Calculated properties

Compound & System & Functional & Remark & Energy of the transition state relative to the gas-phase reactant [eV] \\
\hline
loss of CH3 from adsorbed Al(CH3)3, giving Al(CH3)2* and CH3*, on Al-terminated RuAl(100) already carrying 11.2 CO per nm² & slab area 1.07 × 10⁻¹⁴ cm² per cell & RPBE//rev-vdW-DF2 & the surface itself rearranges; the layer rearranges into a higher form than its reference, and a lower one may exist; the path may rise further; only an estimate, as no saddle converged & 6.82 \\